DFT results

In8Sb3PAs4 (space group R3m) was studied in PBEsol, where its energy of mixing from In2PAs and In2SbAs in the R3m structure equals 9.580 meV/atom.